DFT-PBEsol gives the band of the twist of SiH2 bonded to two Ge (one mode per cell) at the reacting site after the step SiH2(g) → SiH2* (at neighbouring atoms of two dimers in one row (bare Ge and bare Ge)) on clean (2 × 1) Si(001) surface (2.4 nm² surface cell) (remark: the product may have lower forms) a harmonic vibrational wavenumber ν̃ of 538 cm-1.